{"compound": "cubic PbSn3Te4", "space_group": "No. 221", "method": "HSE", "remark": "without spin-orbit coupling", "calculated band gap [eV]": 0.21}
{"compound": "MgB4O7", "space_group": "Cc", "method": "r2SCAN+rVV10", "calculated band gap [eV]": 6.24}
{"compound": "monoclinic PtO(SO4)", "space_group": "No. 14", "method": "r2SCAN+rVV10", "calculated band gap [eV]": 1.82}
{"compound": "tetragonal RhPdZn2", "space_group": "No. 123", "method": "r²SCAN", "calculated band gap [eV]": 0.00}